DFT results

hybrid DFT (HSE06) run on tetragonal Zn₂OS (space group I4̄2d, no. 122) finished: hole Fermi surface complexity factor (HSE06) = 1.6, minimum effective mass of holes over all directions at the HSE06 level = 0.64 m_e, maximum effective mass of holes over all directions with the HSE06 hybrid functional = 2.75 m_e, smallest HSE06 direct gap between the top two valence bands near the band edge = 0.22 eV, assured hole Fermi surface complexity factor (HSE06) = 1.6, assured m*_DOS,h (HSE06) = 1.78 m_e